Calculated properties

We ran r²SCAN+SOC on Ti3Ag in Pm-3n, cubic (ε_biax = -2% in the (001) plane) and found that its density of states within about 0.2 eV of the Fermi level is 1.089 states/eV per atom, its energy relative to the unstrained cell is 10.94 meV/atom and its mean in-plane stress, positive in tension is -5.449 GPa.
We ran LDA on LiPtIn2 in Fm-3m, cubic and found that its density of states within about 0.2 eV of the Fermi level is 0.245 states/eV per atom and its mean Fermi velocity is 10.95 10⁵ m/s.
When BaCu4As2 in Cmmm, orthorhombic is calculated with HSE06, the density of states within about 0.2 eV of the Fermi level is 0.283 states/eV per atom.
We ran LDA on Ni2CuMg3 in P-3m1, trigonal and found that its density of states within about 0.2 eV of the Fermi level is 0.453 states/eV per atom.
When Ti3S2Se3Te in P3m1, trigonal (+3.6% [11-20]/[1-100] shear strain) is calculated with r²SCAN+rVV10, the density of states within about 0.2 eV of the Fermi level is 0.295 states/eV per atom, the energy relative to the unstrained cell is 4.341 meV/atom and the shear stress is 1.690 GPa.
When Cu2Ge in Fm-3m, cubic is calculated with PBEsol, the density of states within about 0.2 eV of the Fermi level is 0.376 states/eV per atom and the mean Fermi velocity is 10.50 10⁵ m/s.
When Ti4NiAg in Cmmm is calculated with HSE06, the density of states within about 0.2 eV of the Fermi level is 0.428 states/eV per atom, the shear modulus (Hill average) is 60.63 GPa, the Young's modulus (Hill average) is 158.5 GPa, the Poisson's ratio (Hill average) is 0.307, the longitudinal speed of sound in a polycrystal is 5.895 km/s and the transverse speed of sound in a polycrystal is 3.109 km/s.
When ZrPtGa in P63/mmc (+0.75% uniaxial strain along [11-20]) is calculated with LDA, the density of states within about 0.2 eV of the Fermi level is 0.506 states/eV per atom, the energy relative to the unstrained cell is 0.695 meV/atom and the uniaxial stress, positive in tension is 1.596 GPa.